Computed values

| compound | system | theory | remark | ¹⁷O quadrupolar coupling constant C_Q [MHz] |
|---|---|---|---|---|
| amorphous Ga-Zn oxide (Ga:Zn = 1:1) | O atom (bonded to 2 Ga and 2 Zn; 2.14 Å from the defect) at interstitial H (charge +1; as a hydroxyl; nearest metals Zn at 2.4 Å, Zn at 2.4 Å, Zn at 2.4 Å, Zn at 2.7 Å and Ga at 2.7 Å) | HSE06 on r²SCAN geometries | such values missed their lab check; a learned potential made the glass | -3.76 |